DFT results

formula, case, functional, remark, result
"4H-SiC(0001), with one H on each top Si atom", "reaction Mo(PhEt)2 → Mo(PhEt)* + PhEt (Mo(PhEt)2 = bis(ethylbenzene)molybdenum), 0.98 nm² cell", rev-vdW-DF2//r²SCAN+rVV10, not checked against measurements; a structure isn't fully relaxed; on the hexagonally stacked one of this polytype's two terraces; the gaseous product is hardly bound there, energy of the adsorbed products relative to the separated reactants 1.17 eV
amorphous MoO3 with 4.1 × 10¹⁴ OH/cm² (model of Mo native oxide), "bis(ethylcyclopentadienyl)ruthenium adsorbed on a full inhibitor layer of butanethiol (bound by BuSH + OH* → C4H9S* + H2O; 4.1 per nm²), less one molecule per cell,, 1.46 nm² cell", rev-vdW-DF2//r²SCAN+rVV10, not checked against measurements; one patch of a glass that a learned potential made, non-dissociative adsorption energy (negative if bound) -0.89 eV
clean WC(0001) (W-terminated), "reaction [C6H6N]* + Ru(tmm)(CO)3 → [C6H6N]Ru(tmm)(CO)2* + CO (Ru(tmm)(CO)3 = tricarbonyl(trimethylenemethane)ruthenium) at a full inhibitor layer of aniline (bound by aniline → C6H6N* + ½ H2; 3.4 per nm²), less one molecule per cell,, 0.88 nm² cell, gas at 10 Pa", transition-state theory on rev-vdW-DF2//r²SCAN+rVV10, "not checked against measurements; from a constrained structure, not a true saddle; the layer has a lower form; with estimated vibrations", "log10 of the surface reaction rate constant relative to the adsorbed state, k in s⁻¹, T = 250 °C -10.7"
bare Ru(0001) slab, "reaction RuCpEt(CO)2 → Ru(C5H5)Et(CO)* + CO* (RuCpEt(CO)2 = dicarbonyl(cyclopentadienyl)(ethyl)ruthenium) at a full inhibitor layer of acetylacetone (enol) (bound by Hacac → C5H7O2* + ½ H2; 2.5 per nm²), less one molecule per cell,, 1.57 nm² cell, gas at 10 Pa", transition-state theory on rev-vdW-DF2//r²SCAN+rVV10, "not checked against measurements; from a constrained structure, not a true saddle; the top may be a constrained point on the way into the layer; with estimated vibrations", "log10 of the surface reaction rate constant relative to the adsorbed state, k in s⁻¹, T = 250 °C 4.7"
"wz-CoO(0001) with 5.7 bridging OH nm⁻², as a model of the native oxide on cobalt", "tricarbonyl(trimethylenemethane)ruthenium adsorbed on a full inhibitor layer of aniline (bound by aniline + OH* → C6H6N* + H2O; 3.6 per nm²), less one molecule per cell,, 1.40 nm² cell, gas at 10 Pa", transition-state theory on r²SCAN+rVV10, not checked against measurements; with estimated vibrations, "log10 of the fractional coverage of physisorbed or chemisorbed intact molecules in equilibrium with the gas at 250 °C, not counting reactions -7.8"
pristine C54-TiSi2(001), "reaction HfCp(OMe)3 → C8H13HfO3* + H* (by C-H scission; HfCp(OMe)3 = (cyclopentadienyl)trimethoxohafnium), 1.57 nm² cell", r²SCAN+rVV10, other bonds change too; the slab has a lower form, Bader charge of the reacting Ti atom at the transition state 1.37 e; Bader charge of the reacting C atom at the transition state -0.45 e; Bader charge of the reacting H atom at the transition state -0.14 e
a-HfO2 (6.7 OH/nm²), "reaction O-[C3H9Si]* + GaMe3 → O-GaMe2* + [C3H9Si]Me (GaMe3 = trimethylgallium) at a full inhibitor layer of (dimethylamino)trimethylsilane (bound by SiMe3(NMe2) + H* → SiC3H9* + C2H7N; 2.5 per nm²), 1.19 nm² cell", optB88-vdW//r²SCAN+rVV10, not checked against measurements; one patch of a glass that a learned potential made, ΔETS (vs. separated reactants) 1.69 eV; reaction barrier from the adsorbed state 2.40 eV; energy of the adsorbed products relative to the separated reactants -0.50 eV; E(separated products) − E(separated reactants) 0.16 eV
"amorphous Ta2O5 with 4.7 OH per nm², carrying the product of O-H* + MoOCl4 → O-MoOCl3* + HCl", "reaction MoOCl3* + H2 → MoHOCl2* + HCl, 1.27 nm² cell", HSE06-D3(BJ)//r²SCAN+rVV10, not checked against measurements; one patch of a glass that a learned potential made; the precursor's own reaction is doubtful; the slab has a lower form, "energy of the adsorbed products relative to the separated reactants 0.42 eV; E(separated products) − E(separated reactants) 0.86 eV; byproduct desorption energy, E_des 0.44 eV"
bare Cu(111) slab, "reaction Ru(tmm)(CO)3 → Ru(CO)3* + tmm* (Ru(tmm)(CO)3 = tricarbonyl(trimethylenemethane)ruthenium) at a full inhibitor layer of butyltrihydroxysilane (bound by Si(nBu)(OH)3 → SiC4H11O3* + ½ H2; 5.4 per nm²), less one molecule per cell,, 1.48 nm² cell", optB88-vdW//r²SCAN+rVV10, "not checked against measurements; a lower path may exist; a surface atom is drawn up, over an unknown barrier; from a constrained structure, not a true saddle; its electronic state is in doubt; the inhibitors move aside, over an unknown barrier; the reference layer relaxed to a lower form", "ΔETS (vs. separated reactants) 3.35 eV; reaction barrier from the adsorbed state 3.89 eV; shift of the transition-state energy by the inhibitor, inhibited less uninhibited surface, each at its best site 3.46 eV"
bare W(110), "WOCl4 adsorbed on a full inhibitor layer of aniline (bound by aniline → C6H6N* + ½ H2; 2.7 per nm²), 1.48 nm² cell, gas at 10 Pa", transition-state theory on rev-vdW-DF2//r²SCAN+rVV10, "not checked against measurements; each molecule is taken to wait as the bound ion; the adsorbed precursor is ionized, so this holds only at about one per cell; with estimated vibrations", "log10 of the fractional coverage of physisorbed or chemisorbed intact molecules in equilibrium with the gas at 400 °C, not counting reactions -1.5"
a-Al2O3 (7.2 OH/nm²), "reaction O-H* + Si3H8 → O-SiH(SiH3)2* + H2, 1.11 nm² cell, gas at 10 Pa", transition-state theory on optB88-vdW//r²SCAN+rVV10, "r2SCAN+rVV10 missed its lab check on sticking probabilities; a higher saddle may lie on the way; an unconfirmed saddle; an upper limit; from a constrained structure, not a true saddle; includes a surface proton's move; one patch of a glass that a learned potential made; other bonds change too; the slab has a lower form", "log10 of the surface reaction rate constant relative to the adsorbed state, k in s⁻¹, T = 250 °C 0.8"
Si(110) slab with one H adsorbed on each Si atom of the top layer, "MoCl5 adsorbed, 1.25 nm² cell", rev-vdW-DF2//r²SCAN+rVV10, not checked against measurements, non-dissociative adsorption energy (negative if bound) -0.48 eV
β-Si3N4(0001) with Cl and NH coverages of 6.0 and 6.0 nm⁻², "reaction Ru(dmbd)(CO)3 → Ru(dmbd)(CO)2* + CO (Ru(dmbd)(CO)3 = tricarbonyl(2,3-dimethylbutadiene)ruthenium), 1.50 nm² cell", r²SCAN+rVV10, -, Bader charge of the reacting Cl atom at the transition state -0.79 e; Bader charge of the reacting Ru atom at the transition state 0.80 e; Bader charge of the reacting C atom at the transition state 1.12 e
bare TiN(100), "reaction RuCpEt(CO)2 → Ru(C5H5)Et(CO)* + CO* (RuCpEt(CO)2 = dicarbonyl(cyclopentadienyl)(ethyl)ruthenium) at a full inhibitor layer of aniline (bound by aniline → C6H6N* + ½ H2; 4.5 per nm²), less one molecule per cell,, 1.78 nm² cell", r²SCAN+rVV10, not checked against measurements, energy of the adsorbed products relative to the separated reactants 0.79 eV
"dried a-SiO2 with strained, exposed Si sites and 1.4 free OH/nm²", "HfCl4 adsorbed on a full inhibitor layer of (dimethylamino)trimethylsilane (bound by SiMe3(NMe2) → SiC3H9* + C2H6N*; 0.7 per nm²), 1.45 nm² cell", r²SCAN+rVV10, one patch of a glass that a learned potential made; the slab has a lower form, shortest distance from the molecule's Cl to the surface's H 2.42 angstrom; shortest distance from the molecule's Hf to the surface's O 2.29 angstrom; h(Hf) of the precursor above the uppermost heavy atom of the unperturbed layer -0.7 angstrom; net Bader charge of the adsorbed molecule -0.04 e
bare Mo(110), "reaction C2H5S* → C2H5* + S* at a full inhibitor layer of diethyl disulfide (bound by Et2S2 → 2 C2H5S*; 2.6 per nm²), 1.54 nm² cell", RPBE//r²SCAN+rVV10, r2SCAN+rVV10 missed its lab check on layers' densities and losses, activation barrier 0.70 eV
"bare Pnma-NiSi(010) (b < a, c)", "reaction Ru(dmbd)(CO)3 → C9H9O3Ru* + H* (by C-H scission; Ru(dmbd)(CO)3 = tricarbonyl(2,3-dimethylbutadiene)ruthenium), 1.13 nm² cell", optB88-vdW//r²SCAN+rVV10, not checked against measurements; the slab has a lower form, "ΔE_rxn (separated reactants → adsorbed products, surface annealed) -1.60 eV"
"disordered RuO2/Ru(0001) with 3.8 OH nm⁻², a stand-in for ruthenium's native oxide", "reaction Mo(NtBu)2(NMe2)2 → Mo(NtBu)2(NMe2)* + NMe2* (Mo(NtBu)2(NMe2)2 = bis(tert-butylimido)bis(dimethylamido)molybdenum), 1.57 nm² cell, gas at 10 Pa", transition-state theory on r²SCAN+rVV10, this method missed its lab check on sticking probabilities; includes a change of the surface's moments; one patch of a glass that a learned potential made; with estimated vibrations, "log10 of the pre-exponential factor for the reaction from the adsorbed state in s⁻¹ at 250 °C 12.8; log10 of the surface reaction rate constant relative to the adsorbed state, k in s⁻¹, T = 250 °C -4.5"